Bi2Te3, sheet; GLLB-SC; conduction-band effective mass: 0.11 mₑ
AlIn2GaO6 [R3]; vdW-DF-cx; conduction-band effective mass: 0.21 mₑ
Ag6BiSbSe6 [R3]; TPSS; conduction-band effective mass: 0.38 mₑ
ordered Na0.5Li2.5As [P3m1]; LDA; conduction-band effective mass: 0.33 mₑ
B2PN, sheet, -0.8% uniaxial strain along a shortest lattice vector; GFN1-xTB (tight binding); conduction-band effective mass: 0.54 mₑ
ZrGeSi2O8 [C2], biaxially strained by -4.5% in the (100) plane; PW91; conduction-band effective mass: 0.69 mₑ
ScIn2AlN4 [Fmmm]; PBE; conduction-band effective mass: 0.14 mₑ
SnGe3SSe3 [Pm]; rev-vdW-DF2; conduction-band effective mass: 0.37 mₑ
Li6CSe [R-3m]; PBEsol; conduction-band effective mass: 0.44 mₑ
HgBr [I4/mmm], -1.6% [100] uniaxial strain; r2SCAN; conduction-band effective mass: 0.35 mₑ
ordered MoSe1.5Te0.5 [P3m1], biaxially strained by +1.6% in the (0001) plane; LDA (remark: doubtful); conduction-band effective mass: 0.68 mₑ
ordered Ge0.25Si0.75O2 [C2/m], biaxially strained by +0.75% in the (100) plane; LDA; conduction-band effective mass: 0.49 mₑ
SnO2 [C2221]; LDA; conduction-band effective mass: 0.46 mₑ [measured: SnO2 (rutile, P42/mnm): electron mass 0.24 m_e]
ScGaAl2N4 [Pm], biaxially strained by +3% in the (010) plane; PBE; conduction-band effective mass: 0.31 mₑ
In2GaAlP4 [Cm]; PBE; conduction-band effective mass: 0.10 mₑ
HfZrSn2S8 [C2/m], +1% [010] uniaxial strain; GLLB-SC; conduction-band effective mass: 0.26 mₑ
Mg2CdZn2O5 [R3m], +1.5% [0001] uniaxial strain; mBJ; conduction-band effective mass: 0.53 mₑ
Ga2AlN3 [Cc]; PBE; conduction-band effective mass: 0.21 mₑ
Al3PAsSb [P3m1]; LAK; conduction-band effective mass: 0.37 mₑ
CdSnGe2O7 [C2]; PBEsol; conduction-band effective mass: 0.24 mₑ
SbPO5 [C2/c], [010]–[100] shear strain: +2.4%; optB88-vdW; conduction-band effective mass: 0.65 mₑ
Mo2S3Se [P-3m1], +3% biaxial strain in the (0001) plane, other dimensions held; PBE+D3(BJ); conduction-band effective mass: 0.58 mₑ
Sn3N4 [P31c]; LDA (remark: doubtful: the gap is so narrow that the bands may be inverted); conduction-band effective mass: 0.10 mₑ
ordered Ga1.5Al0.5O3 [Cm], -0.8% [010] uniaxial strain; PBE; conduction-band effective mass: 0.26 mₑ
anti-K2NiF4-type Ca4As2O, +1% [001] uniaxial strain; TPSS; conduction-band effective mass: 0.27 mₑ
ordered Ge0.5Si0.5O2 [I-4m2]; PBEsol; conduction-band effective mass: 0.38 mₑ
PbCaTiZrO6 [F-43m]; r2SCAN; conduction-band effective mass: 0.70 mₑ
Li6ZnCl8 [Fm-3m]; PBEsol; conduction-band effective mass: 0.48 mₑ
CrOBr, sheet, +1.5% biaxial strain in its plane; PBEsol; conduction-band effective mass: 0.86 mₑ
Ga2Al2P3As [Cm]; PBE; conduction-band effective mass: 0.14 mₑ
Lu4Ti3O12 [R-3], at 4 GPa; r2SCAN; conduction-band effective mass: 1.42 mₑ
Mg2Cd2S3Se [P3m1]; PBE; conduction-band effective mass: 0.18 mₑ